Simulation summary

## gaseous SnHI, name: hydridoiodotin
ωB97M-V without VV10//ωB97X-D3(BJ) results
remark: not checked against measurements
static isotropic electronic polarizability α_iso: 12.2 Å³

## methylated a-SiO2 representing SiOCH, with surface densities of 2.8 nm⁻² for Si-CH3 and 1.4 nm⁻² for OH, inhibitor layer of butanoic acid (bound by nPrCOOH + OH* → C4H7O2* + H2O), lateral cell area: 1.45 nm²
optB88-vdW//r2SCAN+rVV10 results
remark: r2SCAN+rVV10 missed its lab check on layers' densities and losses; another form might fill its gaps; one patch of a glass that a learned potential made; the slab may have a lower form
incremental reaction energy per molecule from 0 to 0.7 molecules per nm²: -0.27 eV
incremental reaction energy per molecule from 0.7 to 1.4 molecules per nm²: 0.69 eV

## Al3Sc (space group Pm-3m), randomly placed Al vacancies, 12.0 per 100 lattice sites, or 16% of the Al sites
r2SCAN on PBEsol geometries results
N(E_F): 0.42 states/(eV atom)

## reaction NH3* → NH2* + H* on Ru(0001) precovered with 2.0 tmm per nm², 1.02 nm² cell, tmm: trimethylenemethane
RPBE//rev-vdW-DF2 results
reaction barrier measured from the adsorbed reactant: 1.27 eV
E_TS − E(separately adsorbed products): 1.44 eV
ΔΔE_TS (covered − clean, each vs. gas phase): 0.23 eV

## gas-phase reaction [BeF2]2 → 2 BeF2
PBE0-D3(BJ) results
remark: not checked against measurements
dissociation enthalpy at 298 K: 150.2 kJ mol⁻¹
ΔS_rxn at 298 K and 1 bar: 141 J/(mol K)

## 4H-SiC (space group P63mc), Rh on Si's site, in its lowest form at each charge
HSE06 hybrid DFT results
remark: not checked against measurements
change in defect formation energy at -1.5% volumetric strain under hydrostatic deformation, charge state 0: 112 meV
change in defect formation energy at +1.5% volumetric strain under hydrostatic deformation, charge state 0: -108 meV
strain-induced shift in formation energy under -2% in-plane biaxial strain on (001), charge state q = 0: 124 meV
strain-induced shift in formation energy under +2% in-plane biaxial strain on (001), charge state q = 0: -135 meV
change in defect formation energy at -1% strain under uniaxial stress along [100] for charge state 0, most favorable orientation: 23 meV
change in defect formation energy at +1% strain under uniaxial stress along [100] for charge state 0, most favorable orientation: -28 meV

## amorphous InGaZnO4, O atom (of a hydroxyl; neighbours Zn at 2.02 Å (which has 5 O), Zn at 2.08 Å (4 O), In at 2.39 Å (6 O); H at 0.979 Å; 0.98 Å from the defect) at interstitial H (charge +1; as a hydroxyl; nearest metals Zn at 2.4 Å, Zn at 2.5 Å, Zn at 2.5 Å, In at 2.7 Å and Ga at 2.9 Å), 1 eV broadening, energy scale calibrated to ZnO's measured peak
r2SCAN with a full core hole results
remark: such values missed their lab check; a learned potential made the glass
O K-edge onset energy (σ = 0.25 Mb): 533.54 eV
centre of gravity of the oxygen K-edge X-ray absorption spectrum over 528–548 eV: 539.30 eV
photon energy of the 1st of 2 absorption maxima at the oxygen K edge: 535.4 eV
O K-edge XAS peak position (peak 2 of 2): 537.4 eV

## 2H-WSe2 (space group P63/mmc), interstitial Al
DD-RSH-CAM results
remark: a lower state may be missing; a further charge may be stable; this method missed its lab check
lowest thermodynamically stable charge state: 0.00 e

## gaseous RuBr2(CO)4, name: dibromotetracarbonylruthenium
ωB97M-V without VV10//ωB97X-D3(BJ) results
remark: not checked against measurements
static isotropic electronic polarizability α_iso: 20.4 Å³

## fluorine-terminated m-HfO2(-111) with a F surface density of 18.3 nm⁻², reaction Hf(C2H5)* + F* + Zn(C2H5)2(g) → Hf(C2H5)2* + ZnF(C2H5)(g) at a top Hf atom (originally bonded to already come out onto the surface, 6.3 Å from its site, and has 6 F), reconstructed surface, 1.31 nm² cell
ωB97M-V//r2SCAN+rVV10 results
remark: not checked against measurements; the surface has many rebuilt forms, and lower ones may exist; the surface is metastable, as it has a lower form
ligand-uptake reaction energy: 1.15 eV

## the aqueous equilibrium [Ga(H2O)6]³⁺ + C7H6N2 ⇌ [Ga(C7H6N2)(H2O)5]³⁺ + H2O, ligand, in any protonation state: benzimidazole
r2SCAN-D4/SMD//B3LYP-D4 with no outer waters results
remark: the same calculation in ωB97M-V/SMD missed its lab check; the method's mean absolute error on like measurements is 8.8 log units
log10 of the complex formation constant at 25 °C: 4.8

## sub-stoichiometric tetragonal Hf0.75Zr0.25O2 (P42/nmc) with 4.69% uncompensated vacancies on O sites, fully relaxed, single Hf24Zr8O61 SQS
HSE06 hybrid DFT results
remark: not checked against measurements
minimum pseudocubic lattice parameter: 5.052 angstrom
intermediate axis length of the pseudocubic unit cell: 5.058 angstrom
longest pseudocubic lattice parameter: 5.173 angstrom

## the Σ49 (853)[-111] symmetric tilt grain boundary in fcc Rh
r2SCAN meta-GGA results
radius of the largest empty sphere, measured to the nearest atom center: 2.21 angstrom

## Si(111), with one H on each top Si atom, etch step (*Si)GeH2(OH) + H2O(g) → *SiH + GeH2(OH)2(g) (H2O breaking the last Ge-Si back bond), 1.15 nm² cell
r2SCAN+rVV10 results
remark: the reference surface relaxed to a lower form
zero-point energy term ΔZPE in the reaction barrier from the adsorbed state: -0.04 eV
change in zero-point energy from the separated reactants to the transition state: 0.03 eV
ΔE_ZPE of adsorption into the pre-reaction state: 0.07 eV
ZPVE term in ΔE_r (sep. reactants → sep. products): -0.01 eV

## perovskite SrTiO3 with 1 Ba for Sr in 4 formula units, (001) film at +3% biaxial strain, space group Pm, pseudocubic axes a ≤ b, single domain at 0 K and fixed strain
DFT-LDA results
remark: the same calculation in r2SCAN+rVV10 missed its lab check; for one orientation of the dopants; the cell is polar, so this may be a frozen ferroelectric's response; omits the quantum motion that keeps real SrTiO3 non-polar
mean static relative permittivity: 51.8
static out-of-plane permittivity: 61.1
static dielectric constant along a: 45.2
static dielectric tensor component ε_bb: 49.0
static k value in the c direction: 61.1

## isolated system of one neutral oxygen atom and one neutral thallium atom, lowest electronic state located, positive if the negative end points away from Tl
scalar-relativistic r2SCAN results
dipole moment μ at an interatomic distance of 1.1 Å: -3.02 D
dipole moment μ at an interatomic distance of 1.2 Å: -1.26 D
dipole moment μ at an interatomic distance of 1.3 Å: 0.07 D
dipole moment μ at an interatomic distance of 1.4 Å: 1.09 D
dipole moment μ at an interatomic distance of 1.5 Å: 1.88 D
dipole moment μ at an interatomic distance of 1.6 Å: 2.51 D

## W native oxide, modeled as a-WO3 with 4.1 OH/nm², HfCl4 adsorbed, lateral cell area: 1.46 nm²
ωB97M-V//r2SCAN+rVV10 results
remark: not checked against measurements; one patch of a glass that a learned potential made
molecular E_ads, negative for exothermic adsorption: -1.25 eV

## gallium(III) arsenide, zinc at an interstitial site (Zn_i), defect charge +2, concentration 1e20 cm⁻³, carrier-phonon scattering not included
HSE06 (partly with r2SCAN force constants) + T-matrix and Boltzmann transport results
remark: the same calculation in r2SCAN missed its lab check on dopants that give free carriers; the defect's scattering is probably a little low
κ_L reduction at 300 K: 43 %
added lattice thermal resistivity Δ(1/κ_L) at 300 K: 16 m K/kW

## gas-phase dissociative electron attachment e⁻ + AlMe2(SiH3) → AlMe2⁻ + SiH3
r2SCAN-D4//ωB97X-D3(BJ) results
remark: not checked against measurements
0 K thermochemical threshold energy: 2.08 eV

## CH3CH2CH2N(CH3)CH3* → CH3CHCH2N(CH3)CH3* + H* on Ni/Si-terminated NiSi(111)
RPBE//rev-vdW-DF2 results
remark: not checked against measurements
reaction energy for separately adsorbed reactants and products: -0.36 eV

## gas-phase reaction Pb(NEtMe)4 → Pb(NHMe)(NEtMe)3 + C2H4
PBE0-D3(BJ) results
magnitude of the imaginary vibrational frequency at the first-order saddle point: 1339 cm⁻¹
C-H distance of the breaking bond at the TS: 1.626 angstrom
N-C distance of the breaking bond at the TS: 1.528 angstrom
d_TS(N-H), forming bond: 1.178 angstrom

## HfO2 on SiO2 (both amorphous), O atom (bonded to 2 Si at 1.63 Å with an angle of 130°; 5.9 Å into the amorphous SiO2 from the interface) in a stack
PBEsol ΔSCF on HSE06 geometries results
remark: atoms' shifts narrowly missed their lab check; one small model of the interface; includes this model's interface dipole
O 1s XPS peak shift towards higher binding energy from the average position inside the amorphous HfO2: 1.81 eV
initial-state shift ΔE_B of the O 1s level relative to its mean in the interior of the amorphous HfO2: 0.22 eV
O 1s final-state shift vs. the mean BE inside the a-HfO2 layer: 1.59 eV

## clean MgO(100) surface, surface O atom (bonded to 5 Mg, and to Si of the adsorbate; 0.1 Å above the adsorbate-free surface's top heavy atom) beside intact adsorbed trisilylamine, areal coverage of 0.71 per square nanometer
HSE06 ΔSCF on r2SCAN+rVV10 geometries results
remark: its lab check passed, but had no case like this; at best metastable, as a reacted form is lower
O 1s binding energy (referenced to the vacuum level of the adsorbate-free surface, calibrated to one measured line): 535.35 eV
ΔBE(O 1s) vs. the substrate peak: 1.65 eV

## alpha-molybdenum disilicide (space group I4/mmm), hafnium incorporated on the molybdenum sublattice (Hf_Mo)
RPBE results
remark: not checked against measurements
lowest eigenvalue of the elastic dipole tensor (positive for lattice expansion): 7.2 eV
intermediate principal elastic dipole component (sign convention: positive = expansive): 7.2 eV
maximum eigenvalue of the elastic dipole tensor P_ij (positive = expansive): 14.2 eV